DFT results

hybrid DFT (HSE06) run on 2H-WSe2, point defect Pd_W, Δμi = 0 for all elements, relative to the elemental phases (remark: a hybrid suits this metal reservoir poorly; not checked against measurements) finished: energy of defect formation with the Fermi level at the gap centre = 3.70 eV, ground-state defect charge for EF − EV = Eg/2 = -1 e, formation energy at the VBM for charge state +1 = 3.52 eV, formation energy at the VBM for charge state 0 = 3.72 eV, formation energy at the VBM for charge state -1 = 4.46 eV, formation energy at the VBM for charge state -2 = 5.90 eV
r²SCAN with HSE06 band edges run on 4H-SiC, point defect Ni_i, Δμi = 0 for all elements, relative to the elemental phases (remark: a lower state may be missing; not checked against measurements) finished: energy of defect formation with the Fermi level at the gap centre = 3.81 eV, ground-state defect charge for EF − EV = Eg/2 = 0.00 e
rev-vdW-DF2 with HSE06 band edges run on ZrO2 in Pca21, no. 29, point defect La_Zr, Δμi = 0 for all elements, relative to the elemental phases (remark: not checked against measurements) finished: energy of defect formation with the Fermi level at the gap centre = 1.50 eV, ground-state defect charge for EF − EV = Eg/2 = -1 e
rev-vdW-DF2 with HSE06 band edges run on wurtzite GaN in P63mc, Cr on Ga's site, with the pure elements as reservoirs (remark: not checked against measurements) finished: energy of defect formation with the Fermi level at the gap centre = 0.69 eV, ground-state defect charge for EF − EV = Eg/2 = 1 e
rev-vdW-DF2 with HSE06 band edges run on α-SnO, point defect W_Sn, Δμi = 0 for all elements, relative to the elemental phases (remark: an unsure finite-size correction; not checked against measurements) finished: energy of defect formation with the Fermi level at the gap centre = 2.38 eV, ground-state defect charge for EF − EV = Eg/2 = 2 e
rev-vdW-DF2 with HSE06 band edges run on monoclinic As2Se3 in P21/c, Cl on Se's site, on the 4e site with 2 As neighbours at a mean 2.41 Å, with the pure elements as reservoirs (remark: not checked against measurements) finished: energy of defect formation with the Fermi level at the gap centre = -0.21 eV, ground-state defect charge for EF − EV = Eg/2 = 1 e
r²SCAN with HSE06 band edges run on HfZrO4 in Cmmm, no. 65, point defect In_Hf, Δμi = 0 for all elements, relative to the elemental phases (remark: not checked against measurements) finished: energy of defect formation with the Fermi level at the gap centre = 6.06 eV, ground-state defect charge for EF − EV = Eg/2 = -1 e
rev-vdW-DF2 with HSE06 band edges run on 3R-MoS2 in R3m, interstitial Ni, with the pure elements as reservoirs (remark: a lower state may be missing; not checked against measurements) finished: energy of defect formation with the Fermi level at the gap centre = 0.44 eV, ground-state defect charge for EF − EV = Eg/2 = 0.00 e
r²SCAN with HSE06 band edges run on B-Ta2O5 in C2/c, In on Ta's site, with the pure elements as reservoirs (remark: not checked against measurements) finished: energy of defect formation with the Fermi level at the gap centre = 6.28 eV, ground-state defect charge for EF − EV = Eg/2 = -2 e
r²SCAN with HSE06 band edges run on cubic BN, point defect H_i, Δμi = 0 for all elements, relative to the elemental phases (remark: not checked against measurements) finished: energy of defect formation with the Fermi level at the gap centre = 4.17 eV, ground-state defect charge for EF − EV = Eg/2 = 1 e
rev-vdW-DF2 with HSE06 band edges run on zinc-blende ZnSe, point defect Ru_Zn, Δμi = 0 for all elements, relative to the elemental phases (remark: not checked against measurements) finished: energy of defect formation with the Fermi level at the gap centre = 3.52 eV, ground-state defect charge for EF − EV = Eg/2 = 1 e
rev-vdW-DF2 with HSE06 band edges run on alpha-Al2O3 in R-3c, Cl on O's site, with the pure elements as reservoirs (remark: not converged with the cell's size; not checked against measurements) finished: energy of defect formation with the Fermi level at the gap centre = 6.21 eV, ground-state defect charge for EF − EV = Eg/2 = 1 e